Computed values

[DFT-PBEsol] Pt3CuAl4 (space group R3), Co at the Cu position (Co_Cu), 1 in 4: density of states within about 0.4 eV of the Fermi energy = 0.163 states/eV per atom
[DFT-PBEsol] Ca2NCl (space group P-3m1), (11-20) slab, 5.4 Å film: surface energy γ = 1.12 J m⁻²